Calculated properties

Compound  Symmetry  Method  Result
Zr3IrPtAuZn3  P-6  r2SCAN  closest Au–Zn contact distance 2.62 Å; closest Pt–Zn contact distance 2.67 Å; closest Ir–Zn contact distance 2.68 Å; closest Zr–Ir contact distance 2.76 Å
Sc2Mo3Ge4  Pnma, No. 62  r2SCAN  3d orbital population per Sc atom (occupied states) 1.9; occupied Sc 3d band center relative to the Fermi level -2.48 eV; 4d orbital population per Mo atom (occupied states) 5.5; occupied Mo 4d band center relative to the Fermi level -2.67 eV; 4s orbital population per Ge atom (occupied states) 1.3; occupied Ge 4s band center relative to the Fermi level -9.68 eV
Cs6Fe2O5  Cm  r2SCAN+U+rVV10  5p orbital population per Cs atom (occupied states) 5.9; occupied Cs 5p band center relative to the valence band maximum -8.81 eV; 3d orbital population per Fe atom (occupied states) 6.1; occupied Fe 3d band center relative to the valence band maximum -3.14 eV; 2p orbital population per O atom (occupied states) 5.3; occupied O 2p band center relative to the valence band maximum -1.88 eV
Ba2SnGeN  P21/m, No. 11  r2SCAN+rVV10  main component V_zz of the EFG tensor at Sn -17.5 ×10²¹ V/m²; quadrupole asymmetry parameter for tin 0.81; main component V_zz of the EFG tensor at Ge -5.49 ×10²¹ V/m²; quadrupole asymmetry parameter for germanium 0.28; Ge quadrupolar coupling magnitude 26.0 MHz; frequency of the uppermost Ge NQR line 4.31 MHz
Fr4CrS4  P42/nmc, No. 137  r2SCAN+rVV10  Cr spin moment magnitude (with SOC) 1.82 μ_B
K3ScP2  Ibam  r2SCAN+rVV10  closest Sc–P contact distance 2.59 Å; closest K–P contact distance 3.25 Å
C14H34N4O4  P-1, No. 2  r2SCAN+rVV10  2p orbital population per N atom (occupied states) 4.2; occupied N 2p band center relative to the valence band maximum -4.48 eV
Ca7MnN6  Pbcn, No. 60  r2SCAN shifted to the HSE06 gap  computed offset of the absorption onset above the band gap 0.01 eV; energy at which direct absorption first reaches 10 per micrometre 1.47 eV; direct absorption coefficient at 589 nm 8.9 per μm; limiting efficiency of a 0.5-micrometre-thick solar cell based on the direct absorption spectrum 32.4 %